Calculated properties

Q: What does HSE give for In migration by the interstitial mechanism in HfZrO4 (Pc) (an ordered alloy, path: the lowest for long-range travel along one line, charge +3) (remark: depends on the cell's size; a rival form or path lies close; not checked against measurements)?
A: The activation volume for migration (positive when the barrier increases with pressure) is -0.2 Å3, the biaxial strain sensitivity of the activation energy for migration, (001) plane, tension positive is 6 meV/% and the change in migration barrier per unit tensile strain, uniaxial stress along [100] is -5 meV/%.